Within ωB97X-D3(BJ), the protolytic elimination of HF from RhF₆ + CH₃CH₂OH to form Rh(CH₃CH₂O)F₅ in the gas phase (remark: spin-contaminated; a ground state's spin is unsure; a species has a lower, rearranged form) is found to have a r(Rh–O) for the bond formed in the first product of 2.03 Å, a Mayer bond order between the newly bonded Rh and O atoms in the first product of 0.52 and a Hirshfeld charge of Rh in the first product of 0.88 e. the gas-phase protolysis Rh(hfac)(CO)2 + N2H4 → Rh(NH2NH)(CO)2 + Hhfac (Hhfac: hexafluoroacetylacetone (enol), hfac: hexafluoroacetylacetonate) was studied in ωB97X-D3(BJ), where its Rh–O bond distance (reacting bond, first reactant) equals 2.05 Å, its Rh–O Mayer bond order in the first reactant (reacting bond) equals 0.74, its Hirshfeld charge q_Rh in reactant 1 equals 0.25 e, its internuclear distance of the reacting H–N bond in the second reactant equals 1.02 Å and its Mayer bond order of the reacting H-N bond in the second reactant equals 0.99.